DFT results

theta-alumina(100) surface, 5.8 Å film | PBEsol+D3(BJ) | E_vac − E_VBM: 7.1 eV
Pb4SSe2Te(100) surface in I4/mmm, 15.4 Å film | r²SCAN+rVV10 | E_vac − E_VBM: 4.3 eV
Ag2BaSe4Sn(010) surface in I222, 11.6 Å film | r²SCAN+rVV10 | E_vac − E_VBM: 5.6 eV
GaInSSe, As incorporated on the S sublattice (As_S) in a sheet, 1 in 9 | HSE06@PBE (remark: doubtful) | E_vac − E_VBM: 6.2 eV
Hg4SeTe4Zn(11-20) surface in R3m, 6.7 Å film | DFT (LDA) | E_vac − E_VBM: 5.2 eV
ilmenite-type zinc metatitanate(0001) surface in R-3, 4.6 Å film | DFT-PBEsol | E_vac − E_VBM: 6.1 eV
cubic gallium nitride(110) surface, 8.0 Å film | DFT-PBEsol | E_vac − E_VBM: 5.7 eV; vs experiment: GaN (P63mc): ionisation energy 7.5 eV (p-type; sum of electron affinity and band gap)
Bi2La2O2S3Se, two-dimensional crystal | DFT-r2SCAN (remark: doubtful) | E_vac − E_VBM: 5.5 eV
Ge2STe(010) surface in Cm, 4.0 Å film | PBE0@PBE | E_vac − E_VBM: 5.5 eV
Sb4Se3Te3 in Pm, two-dimensional crystal, 1 layer | HSE06@PBE (remark: doubtful) | E_vac − E_VBM: 5.5 eV
CdSeTeZn(11-20) surface in P3m1, 8.6 Å film | DFT-PBEsol | E_vac − E_VBM: 5.6 eV
CdSe2Zn(11-20) surface in R3m, 8.4 Å film | revPBE+D3(BJ) | E_vac − E_VBM: 5.6 eV
BiSbSeTe2 in P21/m, two-dimensional crystal, 2 layers | DFT-PBE | E_vac − E_VBM: 5.0 eV
Al2InSb3(11-20) surface in P3m1, 8.9 Å film | SCAN | E_vac − E_VBM: 5.0 eV
MoSe4W in C2/m, two-dimensional crystal, 3 layers | PBE+D3(BJ) | E_vac − E_VBM: 4.9 eV
MoSeTe in Pm, sheet, 1 layer | PBE+D3(BJ) (remark: doubtful) | E_vac − E_VBM: 4.8 eV
rock-salt sodium chloride(110) surface, 9.9 Å film | PBE+D3 | E_vac − E_VBM: 6.2 eV; vs experiment: NaCl (Fm-3m): ionisation energy 8.54 eV (photoelectric threshold)
Cd2Sb2Sr(11-20) surface in P-3m1, 7.1 Å film | DFT-r2SCAN | E_vac − E_VBM: 4.1 eV
As2Br2ScV in Pm, two-dimensional crystal, 1 layer | DFT (LDA) (remark: doubtful) | E_vac − E_VBM: 5.3 eV
SiSn(110) surface in F-43m, 10.7 Å film, hydrogen-capped | RPBE | E_vac − E_VBM: 4.4 eV
3C-silicon carbide(110) surface, 4.6 Å film, hydrogen-capped | DFT-PBE | E_vac − E_VBM: 5.2 eV
Br4MgZn in P2/m, two-dimensional crystal, 2 layers | PBE+D3 | E_vac − E_VBM: 7.1 eV
indium monosulfide in P63/mmc, two-dimensional crystal, 1 layer | r²SCAN+D3(BJ) | E_vac − E_VBM: 6.6 eV
2H-SSeW, two-dimensional crystal, 3 layers | r²SCAN+D3(BJ) (remark: doubtful) | E_vac − E_VBM: 3.9 eV
CuAlI4 in C2/m, sheet, 2 layers | DFT-PBE | E_vac − E_VBM: 4.3 eV
zinc-blende indium antimonide(110) surface in F-43m, 7.0 Å film | revTPSS | E_vac − E_VBM: 4.6 eV; vs experiment: ionisation energy 4.77 eV (single crystal, (110) face, 300 K, p-type, 5e14 cm-3, photoelectric emission)
GeS2Se2Sn in C2/m, two-dimensional crystal, 1 layer | PBEsol+D3(BJ) | E_vac − E_VBM: 5.7 eV
rock-salt SnTe in Fm-3m, (001) surface, 9.4 Å film | HSEsol | E_vac − E_VBM: 4.3 eV
lithium nitride hydride(001) surface in I41/a, 7.4 Å film | DFT-PBEsol | E_vac − E_VBM: 2.5 eV
half-Heusler AuSnY(110) surface, 4.7 Å film | DFT-PBE | E_vac − E_VBM: 3.9 eV
aluminum oxychloride in Pmmn, two-dimensional crystal, 1 layer | PBE+D3(BJ) | E_vac − E_VBM: 7.8 eV
Hf2S6Zr, neutral Zr vacancy (V_Zr) in a sheet, 36-atom cell | HSEsol | E_vac − E_VBM: 7.0 eV